Nb3S4 (space group P6_3/m) | SOGGA | density of states within about 0.4 eV of the Fermi level 0.388 states/eV per atom